- orthorhombic TaNb3C4 (No. 25): PBEsol density ρ 9.364 g cm⁻³, mean distance to the closest neighbouring atom 2.210 angstrom, lattice constant a 3.120 angstrom, unit cell dimension b 10.67 angstrom, unit-cell edge length c 5.408 angstrom, average C-site bond length (6 nearest neighbors) 2.244 angstrom
- trigonal FeCo3 (No. 164), P-3m1 chemical order, 25% hetero-pairs: PBE density ρ 8.695 g cm⁻³, mean distance to the closest neighbouring atom 2.472 angstrom, lattice constant a 2.494 angstrom, unit-cell edge length c 16.49 angstrom
- orthorhombic zinc gallium telluride (No. 42): PBE density ρ 5.419 g cm⁻³, mean distance to the closest neighbouring atom 2.677 angstrom; vs lab value: ZnGa2Te4 (phase not stated): density = 5.67 g/cm³ (defect chalcopyrite structure uncertain)
- trigonal NbMoSSe3 (No. 156): PBE+D3(BJ) density ρ 6.417 g cm⁻³, mean distance to the closest neighbouring atom 2.520 angstrom, lattice constant a 3.313 angstrom, unit-cell edge length c 12.46 angstrom, average Nb-site bond length (6 nearest neighbors) 2.574 angstrom
- trigonal Mo3CoPt2Si3 (No. 156): PBE density ρ 9.416 g cm⁻³, mean distance to the closest neighbouring atom 2.467 angstrom, lattice constant a 3.938 angstrom, unit-cell edge length c 10.78 angstrom, average Co-site bond length (8 nearest neighbors) 2.400 angstrom
- orthorhombic HfGeSn2O8 (No. 25): r2SCAN+rVV10 density ρ 7.835 g cm⁻³, mean distance to the closest neighbouring atom 1.972 angstrom, lattice constant a 3.422 angstrom, unit cell dimension b 3.531 angstrom, unit-cell edge length c 10.81 angstrom, average Sn-site bond length (4 nearest neighbors) 1.993 angstrom
- monoclinic Hf2TiCN2 (No. 6): PBEsol density ρ 11.21 g cm⁻³, mean distance to the closest neighbouring atom 2.200 angstrom, lattice constant a 5.464 angstrom, unit cell dimension b 3.141 angstrom, unit-cell edge length c 7.680 angstrom, β (conventional cell) 90.40 °
- cubic KBiTi2O6 (No. 225): r2SCAN density ρ 6.197 g cm⁻³, mean distance to the closest neighbouring atom 2.107 angstrom, lattice constant a 7.783 angstrom, average Ti-site bond length (6 nearest neighbors) 1.946 angstrom; vs lab value: K0.5Bi0.5TiO3 (alloy, tetragonal, P4mm): density = 5.77 g/cm³ (ceramic, 298 K, X-ray density, powder XRD Rietveld)